Calculated properties

Compound, Space group, System, Functional, Remark, Result
LaSe₃, Cmcm, -, r2SCAN+rVV10, -, T_vis of a 10 nm film 60 %
AuZn2Ga, P21/m, 197Au Mössbauer spectrum, r2SCAN, -, nuclear quadrupole splitting of Au 2.30 mm/s; electric field gradient Vzz at Au 20.3 ×10²¹ V/m²; electric field gradient asymmetry η at the gold nucleus 0.64
La₄Ir₂Au, Pnma, -, r2SCAN, -, electric field gradient Vzz at Au 5.13 ×10²¹ V/m²; electric field gradient asymmetry η at the gold nucleus 0.07; abs(CQ) for Au 67.8 MHz; highest Au NQR frequency 33.9 MHz
wurtzite AlSb, P6₃mc, Sb-on-Al antisite, DD-RSH-CAM, -, transition level ε(2+/+) measured from the VBM 0.42 eV; transition level ε(0/2−) measured from the VBM 1.53 eV; transition level ε(0/2−) measured down from the CBM 0.17 eV
Y₂FeIrSi₂, P-4m2, -, r2SCAN, -, abs(CQ) for Ir 153 MHz; highest Ir NQR frequency 76.6 MHz; electric field gradient Vzz at Si -0.18 ×10²¹ V/m²; electric field gradient asymmetry η at the silicon nucleus 0.21
Ba₅In₂Sb, I4/mcm, -, r2SCAN, -, number of interstitial electrons per formula unit 0.09
V5CrMn4, P4/mmm, -, r2SCAN + spin-orbit coupling, -, magnetic anisotropy constant K 0.0001 MJ/m³; magnetic anisotropy ΔE 0.00 meV per magnetic atom
CuAs₃O₈, C2/m, -, HSE06 + spin-orbit coupling, -, undoped electrical conductivity over relaxation time at 600 K 0.0015 ×10¹⁸ per Ω m s; undoped electrical conductivity over relaxation time at 900 K 0.052 ×10¹⁸ per Ω m s
Pd6Cu5Au, Cmmm, -, r2SCAN, -, electric field gradient Vzz at Au -0.72 ×10²¹ V/m²; electric field gradient asymmetry η at the gold nucleus 0.15; abs(CQ) for Au 9.51 MHz; highest Au NQR frequency 4.77 MHz
BiSbTe3, P2/m, -, r2SCAN+rVV10, -, electric field gradient asymmetry η at the bismuth nucleus 0.11; electric field gradient Vzz at Sb -0.31 ×10²¹ V/m²; electric field gradient asymmetry η at the antimony nucleus 0.15
VPdAu, I4mm, -, r2SCAN, -, electric field gradient Vzz at Au 2.67 ×10²¹ V/m²; electric field gradient asymmetry η at the gold nucleus 0.13; abs(CQ) for Au 35.3 MHz; highest Au NQR frequency 17.7 MHz
a-FeP (atomic ratio Fe:P = 82:18), -, -, r2SCAN, a learned potential made the glass; the density missed its lab check, elastic modulus 125.450 GPa
Y3IrC4, Immm, 193Ir Mössbauer spectrum, r2SCAN, -, nuclear quadrupole splitting of Ir 2.64 mm/s; electric field gradient Vzz at Ir 16.3 ×10²¹ V/m²; electric field gradient asymmetry η at the iridium nucleus 0.57
HgBeTe₂, P-4m2, -, r2SCAN+rVV10, -, electric field gradient Vzz at Hg -10.7 ×10²¹ V/m²; electric field gradient asymmetry η at the mercury nucleus 0.00; abs(CQ) for Hg 101 MHz; highest Hg NQR frequency 50.3 MHz
Sr2PtAu, P4/mmm, -, r2SCAN, -, electric field gradient Vzz at Au 2.81 ×10²¹ V/m²; electric field gradient asymmetry η at the gold nucleus 0.00; abs(CQ) for Au 37.2 MHz; highest Au NQR frequency 18.6 MHz
Sr₃In₂P₄, Pnnm, -, HSE06 + spin-orbit coupling, -, undoped electrical conductivity over relaxation time at 600 K 8e-06 ×10¹⁸ per Ω m s
Mo₂IrB₂, Immm, -, r2SCAN, -, abs(CQ) for Ir 93.5 MHz; highest Ir NQR frequency 47.8 MHz; electric field gradient asymmetry η at the boron nucleus 0.39
Ca₃La₄O₉, R3, -, GW (G₀W₀@r2SCAN), -, calculated band gap Eg 5.41 eV
LaIrPtSn₂, P4/nmm, 193Ir Mössbauer resonance, r2SCAN, -, nuclear quadrupole splitting of Ir -0.15 mm/s; electric field gradient Vzz at Ir -0.94 ×10²¹ V/m²; electric field gradient asymmetry η at the iridium nucleus 0.00
cubic BaF₂, Fm-3m, "Mn-on-Ba substitution, in the growth that favours it most", r2SCAN with HSE06 band edges, -, formation energy for EF in the middle of the band gap 1.28 eV
Co₄Ir₅, Immm, -, r2SCAN + spin-orbit coupling, -, m_orb(Co) for M ∥ b 0.069 μ_B
Cu₂HgO₄, I4₁/a, "Cr-on-Cu substitution, in equilibrium with the phases into which the crystal would decompose", r2SCAN with HSE06 band edges, further charges may be stable, formation energy E_f of the defect with charge +3 for a Fermi level at the top of the valence band 0.17 eV; formation energy E_f of the defect with charge +2 for a Fermi level at the top of the valence band 0.34 eV; formation energy E_f of the defect with charge +1 for a Fermi level at the top of the valence band 0.99 eV
AgAuF₃, Pmmn, -, r2SCAN shifted to the HSE06 gap, -, refractive index n (λ = 589 nm) 6.39
KHgRhF₆, Imma, -, r2SCAN, -, abs(CQ) for Hg 259 MHz; highest Hg NQR frequency 133 MHz
LiYb4AuO8, Cmmm, -, r2SCAN, -, electric field gradient Vzz at Au 30.0 ×10²¹ V/m²; electric field gradient asymmetry η at the gold nucleus 0.00
CaB₄O₇, Pmn2₁, "Ca self-interstitial, in the growth that favours it most", r2SCAN with HSE06 band edges, further charges may be stable, formation energy E_f of the defect with charge +2 for a Fermi level at the top of the valence band -0.85 eV
PdCu₅Au₂, I4/mmm, -, r2SCAN, -, abs(CQ) for Au 135 MHz; highest Au NQR frequency 70.9 MHz
α-P₃N₅, C2/c, hole transport, HSE06 + spin-orbit coupling, -, S at carrier concentration 1e+18 cm⁻³ and T = 900 K 672 uV/K; S at carrier concentration 1e+19 cm⁻³ and T = 900 K 474 uV/K; S at carrier concentration 1e+20 cm⁻³ and T = 900 K 283 uV/K
wurtzite ZnO, P63mc, Ge on Zn's site, r2SCAN with HSE06 band edges, further charges may be stable, transition level ε(+/0) measured from the VBM 2.49 eV
MgMoTeO₆, P2₁2₁2, at 300 K, r2SCAN+rVV10, -, upper cut-off frequency enclosing 50% of the integrated spectral thermal conductivity κ(ω) for 100 nm grains 65 cm^-1; upper cut-off frequency enclosing 90% of the integrated spectral thermal conductivity κ(ω) for 100 nm grains 251 cm^-1
Zr₂MnIr, P4/mmm, 193Ir Mössbauer resonance, r2SCAN, -, nuclear quadrupole splitting of Ir -1.24 mm/s; electric field gradient Vzz at Ir -8.06 ×10²¹ V/m²; electric field gradient asymmetry η at the iridium nucleus 0.00
Sr₂PtGe, P2₁/m, -, r2SCAN, -, electric field gradient Vzz at Pt -47.4 ×10²¹ V/m²; electric field gradient asymmetry η at the platinum nucleus 0.10; electric field gradient asymmetry η at the germanium nucleus 0.52